First-principles data

low-density a-InGaZnO4 (ρ = 5.53 g/cm³), In atom (bonded to 5 O and 1 H; to 6 O without the defect; 2.24 Å from the defect) at an O vacancy holding one H (charge +1; as H on metal; the missing O was bonded to 2 In, 1 Ga and 1 Zn; nearest metals Ga at 1.8 Å, In at 2.2 Å, In at 2.6 Å, Zn at 3.6 Å and Zn at 3.7 Å) / LAK on r2SCAN geometries (remark: such values missed their lab check, which had only other elements; a learned potential made the glass; includes a lasting rearrangement of the glass) / ¹¹⁵In NQCC (C_Q): 99 MHz